Simulation summary

* Pb3SnS4 (Pmm2), neutral Sn interstitial, 32-atom cell: PBEsol largest atomic shift in the host crystal 1.355 Å
* Cd5ZnSTe5 (Pmm2), neutral Cd interstitial, 24-atom cell: r2SCAN largest atomic shift in the host crystal 0.176 Å
* Sc2Pt4ZnSi3 (P-4m2), neutral Pt interstitial, 30-atom cell: r2SCAN largest atomic shift in the host crystal 1.228 Å
* HfZrSn2S8 (P2/m), neutral Cu at an interstitial site, periodic cell with 24 atoms: r2SCAN+D3(BJ) largest atomic shift in the host crystal 0.272 Å
* Hf5Ga2C3 (P-1), neutral Hf self-interstitial, periodic cell with 30 atoms: PBEsol largest atomic shift in the host crystal 3.561 Å
* Ca2Cu3AlGe4 (P-4m2), neutral N at an interstitial site, periodic cell with 30 atoms: r2SCAN largest atomic shift in the host crystal 0.386 Å
* Au2Bi3 (P63/mmc), neutral H at an interstitial site, periodic cell with 30 atoms: r2SCAN largest atomic shift in the host crystal 0.221 Å
* K4AgAuP2 (C2/m), neutral missing Ag atom, periodic cell with 32 atoms: r2SCAN largest atomic shift in the host crystal 0.105 Å
* Sr2MgAg3Bi4 (P-4m2), neutral Mg self-interstitial, periodic cell with 30 atoms: r2SCAN largest atomic shift in the host crystal 0.688 Å
* Rb2OsF2Cl4 (C2/m), neutral missing Rb atom, periodic cell with 36 atoms: r2SCAN largest atomic shift in the host crystal 0.358 Å
* Sn2Ge2SSe7 (P3m1), neutral Sn self-interstitial, periodic cell with 36 atoms: r2SCAN+D3(BJ) largest atomic shift in the host crystal 0.368 Å
* CrTiWN3 (P3m1), neutral O at an interstitial site, periodic cell with 24 atoms: r2SCAN (remark: doubtful) largest atomic shift in the host crystal 0.708 Å
* Cs3PdH5 (P4/mbm), neutral He at an interstitial site, periodic cell with 36 atoms: r2SCAN largest atomic shift in the host crystal 0.340 Å
* La2Rh4AuAs3 (P-4m2), neutral Rh self-interstitial, periodic cell with 30 atoms: r2SCAN largest atomic shift in the host crystal 1.349 Å
* BaMg2As2O8 (R-3), neutral Xe at an interstitial site, periodic cell with 52 atoms: r2SCAN largest atomic shift in the host crystal 1.765 Å
* NaHgBiF6 (P3), neutral H at an interstitial site, periodic cell with 27 atoms: PBEsol largest atomic shift in the host crystal 0.524 Å